DFT results

trigonal HgZrF<sub>6</sub> (space group P-31c) by r2SCAN meta-GGA → formation energy -3.09 eV per atom
tetragonal Mg<sub>3</sub>Lu<sub>4</sub>Ga (space group P4/mmm) by DFT (PBEsol) → formation energy -0.17 eV per atom
hexagonal LaB<sub>4</sub>C<sub>4</sub> (space group P-6m2), -1.2% (0001) biaxial strain by r2SCAN meta-GGA → density of states within about 0.2 eV of the Fermi level 0.374 states/eV per atom, energy relative to the unstrained cell 6.824 meV/atom, mean in-plane stress, positive in tension -6.968 GPa
SnCdGe2As4 (space group P1) by PET-OMat-S (machine-learned potential) (remark: without LO-TO splitting) → highest zone-center phonon frequency 242 cm⁻¹